We ran r2SCAN on the (111) face of AuCu3-type UIr3 (6.9 Å thick film) and found that its work function is 4.24 eV.
When Ge5As (C2/m) is calculated with HSE06, the density of states within about 0.4 eV of the Fermi energy is 0.393 states/eV per atom.
We ran HSE06 on SrCu3Si2 (P63/mmc) and found that its density of states within about 0.4 eV of the Fermi energy is 0.306 states/eV per atom.
When In substituting for Cd in Mg2CdZnTe4 (Amm2) (1 in 4) is calculated with HSE06, the ΔE_sub is 1.30 eV.
When a lead dopant on an antimony site (Pb_Sb) in Pt5SnSb (P4/mmm) (1 in every 4 substituted) is calculated with PBEsol, the density of states within about 0.4 eV of the Fermi energy is 0.362 states/eV per atom.
We ran PBEsol on the (100) face of YBiV2O8 (I-4m2) (10.8 Å thick film) and found that its E_vac − E_VBM is 7.22 eV.
When O substituting for S in CuAlS2 (P-4m2) (1 in 32) is calculated with LDA, the theoretical max. energy gap near EF is 1.327 eV and the theoretical E_LUMO − E_HOMO is 1.327 eV. When undoped CuAlS2 (chalcopyrite, I-42d) is measured, the band gap is 3.49 eV (direct).
When a neutral H interstitial in Hf3ZrRu4 (Pmmm) (32-atom cell, from the pure elements) is calculated with HSE06 (remark: doubtful: it includes the strain energy of another functional's geometry), the formation energy E_f is 0.38 eV.
We ran MACE-MPA-0+D3(BJ) (machine-learned potential) on a neutral vacant hydrogen site (Va_H) (site 1 of 2) in HfTeH2 (R3m) (supercell size: 64 atoms, reference: pure elements) and found that its formation energy E_f is 0.81 eV.
We ran PBEsol on a (110) film of CoGaGe (about 10 Å thick (on the ordered crystal's own axes), with Fe for the outermost Co) and found that its density of states within about 0.2 eV of the Fermi energy is 0.784 states/eV per atom, its spin polarization near the Fermi level is -25.75 % and its highest spin moment of any atom is 1.693 μB.
When a strontium dopant on an yttrium site (Sr_Y) in YMnNi4 (F-43m) (1 in every 4 substituted) is calculated with HSE06, the density of states within about 0.4 eV of the Fermi energy is 0.402 states/eV per atom, the spin polarization near the Fermi level is -46.12 %, the net spin magnetisation per cell is 23.85 μB and the highest spin moment of any atom is 4.420 μB.
When Sb substituting for Ti in Ba2ZrTiO6 (Fm-3m) (1 in 4) is calculated with BEEF-vdW (remark: doubtful), the net spin magnetisation per cell is 0.261 μB and the highest spin moment of any atom is 0.068 μB.
We ran r2SCAN on the (001) face of Ti2NbIn (Cmcm) (7.1 Å thick film) and found that its work function is 4.31 eV.
When a bismuth dopant on a tellurium site (Bi_Te) (site 1 of 2) in BaIn2Te4 (Cccm) (1 in every 16 substituted) is calculated with PBEsol (remark: doubtful), the theoretical max. energy gap near EF is 0.220 eV.
When ordered Rb0.5K0.5CdAs (P-3m1) is calculated with MACE-MPA-0 (machine-learned potential), the GH is 14.65 GPa, the Young's modulus (Voigt–Reuss–Hill average) is 37.13 GPa, the C11 is 71.96 GPa, the C12 is 33.53 GPa, the C13 is 11.31 GPa and the C33 is 25.48 GPa.
We ran HSE06 on Fe4Pd5 (I4/mmm) and found that its total magnetic moment per atom is 1.71 μB per atom.